{"compound": "RhSi", "space_group": "Pnma", "system": "free-standing 0.31 nm thick (010) film, 2 atomic layers, 300 K, current along [100]", "method": "r2SCAN", "remark": "not checked against measurements; very sensitive to the Fermi level", "ballistic-limit G/W (chemical potential shift Δμ = -0.2 eV) [G₀/nm]": 2.57, "ballistic-limit G/W (chemical potential shift Δμ = -0.1 eV) [G₀/nm]": 2.45, "ballistic-limit G/W (chemical potential shift Δμ = +0.1 eV) [G₀/nm]": 1.47, "ballistic-limit G/W (chemical potential shift Δμ = +0.2 eV) [G₀/nm]": 2.16}
{"compound": "amorphous TiO2 with 4.1 OH per nm²", "system": "tricarbonyl(2,3-dimethylbutadiene)ruthenium adsorbed, 1.46 nm² cell, gas at 10 Pa", "method": "transition-state theory on r²SCAN+rVV10", "remark": "not checked against measurements; one patch of a glass that a learned potential made", "log10(equilibrium coverage) of the molecularly adsorbed species at 250 °C, as a fraction of sites and with reactions neglected": -5.4}